Calculated properties

At the r2SCAN meta-GGA level, an O atom (neighbours Ga at 1.94 Å (which has 4 O), Zn at 2.00 Å (4 O), In at 2.17 Å (5 O), In at 2.25 Å (5 O); 1.8 Å from the defect) at an O vacancy (charge +2; the missing O was bonded to 2 In and 1 Ga; nearest metals Ga at 1.7 Å, In at 2.5 Å, In at 2.7 Å, Zn at 3.1 Å and In at 3.4 Å) in low-density amorphous InGaZnO₄ (4.75 g/cm³) (remark: such values missed their lab check; a learned potential made the glass) shows a C_Q (e²qQ/h) of ¹⁷O of -2.26 MHz and a quadrupole asymmetry parameter η of 0.25.